HSE run on θ-Al2O3 in C2/m, F replacing O, charge 0, spin 1/2, on the O site with 3 Al at a mean 1.79 Å, about Cs symmetry, nucleus: Al with 3 O at 1.75 to 1.81 Å and 1 F at 1.97 Å, with the most spin, mean of 2 alike (remark: this charge is never the stable one; the isotropic part lacks core polarization) finished: ²⁷Al isotropic hyperfine coupling constant = 526 MHz, ²⁷Al dipolar hyperfine coupling b (A_∥ = a_iso + 2b) = 27.3 MHz
HSE run on wurtzite AlN in P63mc, H interstitial complexed with the H interstitial, charge -1, spin 1/2, about C3v symmetry, nucleus: Al with 4 N at 1.88 to 1.89 Å, 3.83 Å from the atom with the most spin, mean of 3 alike (remark: this charge is never the stable one; the isotropic part lacks core polarization) finished: ²⁷Al isotropic hyperfine coupling constant = 2.78 MHz, ²⁷Al dipolar hyperfine coupling b (A_∥ = a_iso + 2b) = 0.54 MHz